| compound | case | functional | remark | result |
|---|---|---|---|---|
| (111) SrTiO3/BaTiO3 perovskite SL | R3m structure, 1/3 cation layers per period, no external stress, a ≤ b ≤ c in pseudocubic notation | PBEsol | not checked against measurements; the cell is polar, so this may be a frozen ferroelectric's response; omits the quantum motion that keeps real SrTiO3 non-polar | ionic polarization from formal charges 20.9 μC/cm² |
| substitutional sodium on an tungsten site in a-W2C | site-averaged | r²SCAN | not checked against measurements; a learned potential made the glass; only 2 sites gave a value; sites were chosen for an easy hop of the host's atom | binding energy to a neighbouring W vacancy (positive if they attract) -0.16 eV |
| amorphous Ga-Zn-O with Ga:Zn = 1:2 | Zn atom (bonded to 5 O; to 4 O without the defect; 3.72 Å from the defect) at interstitial H (charge -1; as H on metal; nearest metals Zn at 1.6 Å, Zn at 1.6 Å, Zn at 2.6 Å, Zn at 2.8 Å and Zn at 3.5 Å) | HSE06 on r²SCAN geometries | such values missed their lab check; a learned potential made the glass; usually not the lowest form at this charge; includes a lasting rearrangement of the glass | quadrupole coupling C_Q of ⁶⁷Zn 40.8 MHz |
| amorphous Ta2O5 with 4.7 OH per nm² | reaction O-H* + Ru(EtCp)(NC4H4) → O-Ru(NC4H4)* + EtCpH (Ru(EtCp)(NC4H4) = (ethylcyclopentadienyl)(pyrrolyl)ruthenium), 1.27 nm² cell | HSE06-D3(BJ)//r²SCAN+rVV10 | r2SCAN+rVV10 missed its lab check on barriers; one patch of a glass that a learned potential made; the slab has a lower form | activation barrier (from the adsorbed state) 2.42 eV; transition-state energy (relative to the separated reactants) 0.25 eV |
| CH3CH* dissociation to CH3C* + H* on the RhAl(110) surface exposing both Al and Rh | - | RPBE//rev-vdW-DF2 | not checked against measurements | reaction energy (each species adsorbed separately) -0.14 eV |
| the reaction Al(CH3CH(CH2)CH3)3Cl* + Cu* → Al(CH3CH(CH2)CH3)2Cl* + Cu(CH3CH(CH2)CH3)* on Al-terminated θ-CuAl2(001) | - | optB88-vdW//rev-vdW-DF2 | the same calculation in rev-vdW-DF2 missed its lab check; the surface itself rearranges; the saddle is only one stage's, and another may be higher; DFT didn't follow the whole path; the saddle is mainly another motion than the bond's breaking | activation barrier from the separately adsorbed reactants 0.49 eV |
| reduced-density amorphous InGaZnO4 (ρ = 4.75 g cm⁻³) | In atom (bonded to 5 O; 2.79 Å from the defect) at interstitial H (charge -1; as H on metal; nearest metals In at 1.9 Å, In at 2.1 Å, In at 2.8 Å, In at 2.8 Å and Zn at 2.9 Å) | r²SCAN | not checked against measurements; a learned potential made the glass; the structure isn't a minimum in HSE06; usually not the lowest form at this charge; without the cell's charged background, about 0.2 eV higher per unit of positive charge; with the core hole its sign may differ | initial-state In 1s binding-energy shift (relative to its element's mean in the defect-free film) -0.33 eV; initial-state In 1s binding-energy shift (relative to the same atom without the defect) -0.17 eV |
| amorphous InGaZnO_x (In/Ga/Zn molar ratio 3/1/2) | Ga atom (bonded to 4 O; 3.76 Å from the defect) at an O vacancy holding one H (charge +1; as H on metal; the missing O was bonded to 4 In; nearest metals In at 2.0 Å, In at 2.3 Å, In at 2.4 Å, In at 2.4 Å and In at 3.4 Å) | r²SCAN | such values missed their lab check; a learned potential made the glass; the structure isn't a minimum in HSE06; includes a lasting rearrangement of the glass | quadrupole coupling C_Q of ⁷¹Ga -17.4 MHz; field-gradient asymmetry η 0.06 |